Simulation summary

LDA gives tetragonal Ge5Si (space group #119) (at 4.5 GPa) a lowest Γ-point phonon frequency excluding acoustic modes (imaginary reported as negative) of 73.54 1/cm.
PBEsol gives CdZnH2F2 (space group Cmmm) a lowest Γ-point phonon frequency excluding acoustic modes (imaginary reported as negative) of -78.68 1/cm.
MACE-MPA-0 (machine-learned potential) gives orthorhombic NbO4Si (space group #65) a lowest Γ-point phonon frequency excluding acoustic modes (imaginary reported as negative) of 148.0 1/cm.
rigid-ion Morse (force field) predicts that MgO (space group P42/mnm) has a lowest Γ-point phonon frequency excluding acoustic modes (imaginary reported as negative) of 71.17 1/cm.
SevenNet-0 (machine-learned potential) gives hexagonal AuHgNa (space group #187) a lowest Γ-point phonon frequency excluding acoustic modes (imaginary reported as negative) of 35.60 1/cm.
PW91 gives cubic AuNa3O (space group #221) a lowest Γ-point phonon frequency excluding acoustic modes (imaginary reported as negative) of 79.10 1/cm and a ne − no of 0.000.
r²SCAN predicts that delta1-molybdenum mononitride (+2% uniaxial strain along [1-100]) has a lowest Γ-point phonon frequency excluding acoustic modes (imaginary reported as negative) of 477.7 1/cm.
r²SCAN predicts that tetragonal Ir2Si2Th (space group #129) (-1.5% biaxial strain in the (001) plane) has a lowest Γ-point phonon frequency excluding acoustic modes (imaginary reported as negative) of 81.38 1/cm.
PBE gives hexagonal C2NbV (space group #187) a lowest Γ-point phonon frequency excluding acoustic modes (imaginary reported as negative) of 275.9 1/cm.
MACE-MPA-0 (machine-learned potential) predicts that monoclinic B4Fe2PtRh (space group #6) has a lowest Γ-point phonon frequency excluding acoustic modes (imaginary reported as negative) of 78.74 1/cm.
PET-OMat-S (machine-learned potential) predicts that rhombohedral Fe3GaO6 (space group #146) has a lowest Γ-point phonon frequency excluding acoustic modes (imaginary reported as negative) of 156.0 1/cm.
optB88-vdW gives CdI2-type magnesium iodide (-1.6% biaxial strain in the (0001) plane) a lowest Γ-point phonon frequency excluding acoustic modes (imaginary reported as negative) of 65.46 1/cm.